Simulation summary

Within DFT (r2SCAN), As2 Pd7 Sn1 Te2 in I4/mmm is found to have a formation energy from the elements of -0.41 eV atom⁻¹.

Within DFT (r2SCAN), Au5 La6 Ru1 in Immm is found to have a formation energy from the elements of -0.72 eV atom⁻¹.

Nb1 Pd1 Ti2 in P4/mmm was studied in DFT (r2SCAN), where its formation energy from the elements equals -0.28 eV atom⁻¹.

Within DFT (r2SCAN), Co1 Zn3 in P6₃/mmc is found to have a formation energy from the elements of -0.01 eV atom⁻¹.

Cs2NpO2Br4 in C2/m was studied in r2SCAN+rVV10, where its formation energy from the elements equals -2.19 eV atom⁻¹.

Ag2 Cs3 O4 in Cmcm was studied in DFT (r2SCAN), where its formation energy from the elements equals -0.90 eV atom⁻¹.

Cs2 I7 Rb1 Sn2 in I4/mmm was studied in r2SCAN+rVV10, where its formation energy from the elements equals -1.13 eV atom⁻¹.

Within DFT (r2SCAN), Ga5 Rh3 Sr2 in Ibam is found to have a formation energy from the elements of -0.67 eV atom⁻¹.

Dy4Ni13C4 in Cmmm was studied in DFT (r2SCAN), where its formation energy from the elements equals -0.36 eV atom⁻¹.

Within r2SCAN+U, CuSeO3 in Pbca is found to have a formation energy from the elements of -0.88 eV atom⁻¹. When it is measured, the formation enthalpy is -431.5 kJ/mol, or -0.8944 eV/atom (orthorhombic, 298 K).

Within DFT (r2SCAN), MgRuIr2Ga4 in R-3m is found to have a formation energy from the elements of -0.40 eV atom⁻¹.

Pb2 Se6 Sn1 Sr3 in C2/m was studied in r2SCAN+rVV10, where its formation energy from the elements equals -1.46 eV atom⁻¹.